Computed values

Compound  Space group  Case  Theory  Remark  Specific surface energy [J m⁻²]
HfNb5C4 (100)  C2/m  19.9-Å-thick slab  SevenNet-0 (machine-learned potential)  -  1.95
LaBiO2Se (010)  P2_1/m  8.1-Å-thick slab  HSE12s  doubtful: it includes the strain energy of another functional's geometry  0.56
Cd3STe2  Imm2  (100) surface, 11.1 Å film  r2SCAN  -  0.29
Ba8Sr6Ir  R-3  (0001) surface, 14.1 Å film  mBEEF  doubtful: it includes the strain energy of another functional's geometry  0.28